DFT results

Calculations on monoclinic Hg₂Sn₂Sr in C2/m, No. 12 (r2SCAN-optimized geometry with lattice parameters b < c < a) with LAK + Boltzmann transport with a constant mean free path (remark: not checked against measurements) yield a transverse orbital magnetoresistance Δρ/ρ (averaged over three axes, with field times mean free path at 100 T nm) of 3.7 %, a transverse orbital magnetoresistance Δρ/ρ (averaged over three axes, with field times mean free path at 1000 T nm) of 99 %, a longitudinal orbital magnetoresistance Δρ/ρ (averaged over three axes, with field times mean free path at 100 T nm) of 1.8 % and a longitudinal orbital magnetoresistance Δρ/ρ (averaged over three axes, with field times mean free path at 1000 T nm) of 29 %. With LAK + Landauer transport, we obtain for the Σ29 (520)[001] symmetric tilt grain boundary in fcc Cu (remark: the same calculation in r2SCAN missed its lab check) a specific resistance of 0.151 fΩ m², a mean electron reflection probability of 14.8 % and a Landauer conductance per area of 0.9774 ×10¹⁵ S/m². Calculations on a Zn atom (neighbours O at 1.92, 1.92 and 2.01 Å; nearest metal Zn at 2.53 Å; 2.18 Å from the defect) at an O vacancy (charge +1; the missing O was bonded to 5 Zn; nearest metals Zn at 2.2 Å, Zn at 2.2 Å, Zn at 2.3 Å, Zn at 2.4 Å and Zn at 2.7 Å) in amorphous Ga-Zn oxide (Ga:Zn = 1:5) with DFT-r2SCAN (remark: not checked against measurements; a learned potential made the glass; it may ionize in a larger cell; the isotropic part lacks core polarization; this form is never the stable one in HSE06) yield an isotropic ⁶⁷Zn hyperfine coupling of 144 MHz, a principal ⁶⁷Zn hyperfine value (smallest in size) of 134 MHz, a principal ⁶⁷Zn hyperfine value (middle in size) of 137 MHz and a principal ⁶⁷Zn hyperfine value (largest in size) of 162 MHz. Calculations on Si3Ge (P-4m2) with Bi on 2.08% of the Si sites (7.5×10²⁰ cm⁻³) (ordered alloy, periodic array of neutral dopants, site beside 2 Si and 2 Ge, at the undoped r2SCAN lattice, site symmetry mm2, no spin-orbit coupling) with LAK on r2SCAN geometries (remark: the same calculation in HSE06 missed its lab check; another form is close in energy, and other methods may prefer it) yield an optical effective mass along c (undoped host with as many electrons in rigid bands) of 0.439 m_e and an optical effective mass perpendicular to c (undoped host with as many electrons in rigid bands) of 0.465 m_e. Calculations on an isolated pair of neutral Ru and Au atoms (lowest electronic state found, the interaction energy over the bare nuclei's repulsion) with scalar-relativistic r2SCAN (remark: not checked against measurements) yield a screening function (1.5 Å apart) of 0.000779, a screening function (1.6 Å apart) of 0.000511, a screening function (1.8 Å apart) of 0.000187, a screening function (2 Å apart) of 8.02e-06, a screening function (2.2 Å apart) of -7.76e-05 and a screening function (2.4 Å apart) of -0.000113. Calculations on an O atom (neighbours In at 2.01 Å (which has 5 O), In at 2.12 Å (6 O), In at 2.20 Å (5 O); 2.64 Å from the defect) at an O vacancy holding one H (charge -1; as H on metal; the missing O was bonded to 2 In and 1 Ga; nearest metals In at 1.9 Å, In at 2.1 Å, Ga at 2.9 Å, In at 3.1 Å and Ga at 3.2 Å) in amorphous 4:2:3 indium-gallium-zinc oxide with HSE06 ΔSCF on r2SCAN geometries (remark: not checked against measurements; a learned potential made the glass; it may ionize in a larger cell; metals trap two of the electrons, and in HSE06 such forms are almost never as stable as charge +1; includes a lasting rearrangement of the glass; without the cell's charged background, about 0.2 eV higher per unit of positive charge) yield a core-level O 1s binding-energy shift (relative to its element's mean in the defect-free film) of -0.60 eV. Calculations on an intermediate of the gas-phase ligand exchange Al(CH3)3 + AlI3 → Al(CH3)2I + Al(CH3)I2 (singlet, with both the old and the new bonds) with ωB97X-D3(BJ) yield a Al-C distance (bond that the reaction breaks) of 2.17 Å, a Al-C Mayer bond order (bond that the reaction breaks) of 0.50, a Al-I distance (bond that the reaction breaks) of 2.58 Å, a Al-I Mayer bond order (bond that the reaction breaks) of 0.76, a Al-I distance (bond that the reaction forms) of 2.66 Å and a Al-I Mayer bond order (bond that the reaction forms) of 0.58. With PBE0-D3(BJ), we obtain for the gas-phase reaction Li(NEt2) → LiH + EtN=CHMe (remark: not checked against measurements) a reaction enthalpy at 298 K of 149.7 kJ/mol and a reaction entropy at 298 K and 1 bar of 147 J/(mol K). With DFT-r2SCAN, we obtain for a nearest-neighbor N(As)–Hᵢ pair in gallium arsenide (GaAs) (charge +1, C3v symmetry, local vibrational mode: the 2nd highest of 4, a bend or wag of H across its bond to N, 2-fold degenerate) an isotope shift of the harmonic wavenumber (D in place of the defect's H) of -225.3 cm-1, a harmonic H/D wavenumber ratio (D in place of the defect's H) of 1.346 and an isotope shift of the harmonic wavenumber (¹⁵N in place of ¹⁴N at the defect's N) of -2.1 cm-1. Calculations on gaseous SiHEt2 (name: diethylhydridosilicon) with ωB97M-V without VV10//ωB97X-D3(BJ) yield a dipole moment of 0.91 D. Calculations on W(C₂H₅)F₃ adsorbed on the W(110) surface with rev-vdW-DF2 yield a shortest bond from adsorbate W to surface W of 2.55 Å, a shortest bond from adsorbate C to surface W of 2.46 Å, a shortest bond from adsorbate H to surface W of 1.96 Å, a shortest bond from adsorbate F to surface W of 2.14 Å, a W-C bond length within the adsorbate of 2.17 Å and a C-H bond length within the adsorbate of 1.19 Å. With scalar-relativistic ωB97M-V, we obtain for a pair of neutral Li and Hf atoms in vacuum (pair energy minus the sum of the isolated-atom energies, lowest state found) (remark: not checked against measurements; lacks spin-orbit coupling, which matters here) an interaction energy (2.2 Å apart) of 0.108 eV and an interaction energy (2.4 Å apart) of -0.206 eV.